DFT results

[LDA] Ta2Ru (space group P4/mmm), (110) surface, 6.7 Å film: work function Φ = 4.77 eV
[LDA] GaHg2AgSe3S (space group Cm) (remark: doubtful: it includes the strain energy of another functional's geometry): mixing energy relative to AgHg2GaSe4 and AgHg2GaS4 in the I-42m structure = 2.248 meV atom⁻¹
[PET-OMat-S (machine-learned potential)] CdHg4S2Se3 (space group I-4m2) (remark: without LO-TO splitting): top zone-centre optical mode = 241 cm⁻¹
[vdW-DF-C09] Ti3Si (space group Pm-3n), niobium at the titanium position (Nb_{Ti}), sublattice concentration 1/24 (remark: doubtful: it includes the strain energy of another functional's geometry): ΔE_sub = 0.07 eV
[LDA] In2NiPd (space group Fm-3m), (110)-oriented surface, 4.5 Å thin film (remark: doubtful: it includes the strain energy of another functional's geometry): surface formation energy = 1.30 J m⁻²
[r2SCAN] CdZnMg2S3Se (space group P4/mmm) (remark: doubtful: the cell and its end members may not have kept one structure): mixing energy relative to Mg2Cd2S3Se and Mg2Zn2S3Se in the P4/mmm structure = 23.82 meV atom⁻¹
[HSE06] FeSr2As2O6 (space group C2/m), neutral vacant strontium site (Va_{Sr}), 33-atom supercell: net magnetic moment of the simulation cell (spin only) = 14 μ_B, highest spin moment of any atom = 4.158 μ_B
[HSE06] Sc2AsSe, thin (11-20)-oriented layer, ~10 Å slab cut parallel to {110} of the cubic parent structure, with Lu occupying the outermost Sc sites: work function Φ = 2.94 eV
[MACE-MPA-0 (machine-learned potential)] Mo8Nb2Ta (space group C2/m): volume = 16.3 Å3/atom
[r2SCAN+SOC] Sn6Ta6La (space group P6/mmm), neutral vacant tantalum site (Va_{Ta}), 26-atom host supercell, chemical potentials taken from the elemental phases: defect formation energy = 2.22 eV
[r2SCAN+SOC] Ag4Zr (space group Immm), (001)-oriented surface, 21.8 Å thin film (remark: doubtful: it includes the strain energy of another functional's geometry): surface formation energy = 0.96 J m⁻²
[HSEsol] Co3Ru3WTi (space group P-4m2): electronic DOS in a window of about ±0.4 eV centered on the Fermi energy = 0.653 states/eV per atom
[r2SCAN+D3(BJ)] ZnSn2O3 (space group Pmn21), 2D slab, 1-layer slab: average nearest-neighbor distance ⟨d_NN⟩ = 1.999 Å, vertical height h between the lowest and highest atoms = 4.404 Å, lattice constant a = 3.377 Å, b = 9.748 Å
[PBEsol] RhIr6V (space group P4/mmm), manganese at the iridium position (Mn_{Ir}) (next to 8 Ir and 4 Rh), sublattice concentration 1/24: electronic DOS in a window of about ±0.4 eV centered on the Fermi energy = 0.916 states/eV per atom, spin polarization around the Fermi energy = 0.89 %, net magnetic moment of the simulation cell (spin only) = 2.586 μ_B, highest spin moment of any atom = 2.736 μ_B
[BLYP] Au2La, thin (110)-oriented layer, with a thickness of about 8 Å: theoretical energy band gap = 0.00 eV
[HSE06] Sc6PAs5 (space group C2/m): electronic DOS in a window of about ±0.4 eV centered on the Fermi energy = 0.084 states/eV per atom
[PBEsol] Sc2O (space group I41/amd): electronic DOS in a window of about ±0.2 eV centered on the Fermi energy = 0.757 states/eV per atom
[HSE06] MgPb2SSe2 (space group Imm2), (010) surface, 5.9 Å film: CBM depth below vacuum = 2.98 eV
[r2SCAN] Mg2Ir2Al (space group Immm), (010) surface, 8.3 Å film: surface formation energy = 2.33 J m⁻²
[r2SCAN+D3(BJ)] Ag2SeS3Ta2O14 (space group Pm): mixing energy relative to AgSe2TaO7 and AgS2TaO7 in the Cmcm structure = 0.988 meV atom⁻¹
[PBEsol] Ag3Pt (space group P-6m2): electronic DOS in a window of about ±0.4 eV centered on the Fermi energy = 0.333 states/eV per atom
[HSE06] Cu2Ni2Zn4SiGe (space group P2/m): volume = 13.9 Å3/atom
[r2SCAN] Al3GaLa (space group I4mm): lattice constant a = 4.319 Å, lattice constant c = 11.11 Å, crystallographic density D_x = 4.644 g/cm3, average nearest-neighbor distance ⟨d_NN⟩ = 2.726 Å, shortest nearest-neighbor distance = 2.537 Å
[SevenNet-l3i5 (machine-learned potential)] Zn4Cu3Ti (space group P4/mmm), gold at the copper position (Au_{Cu}) (site 2 of 3), sublattice concentration 1/12 (remark: doubtful: it relaxed to a cell whose proportions differ from the given one's by over 8%): ΔE_sub = -0.52 eV
[r2SCAN] La2PtGe3 (space group Pmm2), K substituting for La (next to 8 Ge and 4 Pt), 1 in 8: electronic DOS in a window of about ±0.4 eV centered on the Fermi energy = 0.390 states/eV per atom
[r2SCAN] Al3CrLa2 (space group P63/mmc), molybdenum at the chromium position (Mo_{Cr}), sublattice concentration 1/6: ΔE_sub = 0.23 eV
[PBEsol] ZnNi3N (space group Pm-3m), oxygen at the nitrogen position (O_{N}), sublattice concentration 1/8: electronic DOS in a window of about ±0.4 eV centered on the Fermi energy = 0.705 states/eV per atom
[LDA] CaSn2O3 (space group Pnma) (remark: doubtful: it includes the strain energy of another functional's geometry): ΔH_f = -2.16 eV per atom
[r2SCAN] Mn2HfMg3N6 (space group C2/m) (remark: not the ground state): bulk modulus B_0 = 209 GPa
[mBEEF] ScYSb2 (space group P-3m1) (remark: doubtful): electronic DOS in a window of about ±0.4 eV centered on the Fermi energy = 0.182 states/eV per atom
[HISS] Al2Ga2N3P (space group R3m), (11-20)-oriented surface, 6.5 Å thin film (remark: doubtful: it includes the strain energy of another functional's geometry): surface formation energy = 1.02 J m⁻²
[WC] Cd8O2SeS5 (space group Pm) (remark: doubtful: it includes the strain energy of another functional's geometry): mixing energy relative to Cd4OS3 and Cd4OSe3 in the Pmn21 structure = -0.111 meV atom⁻¹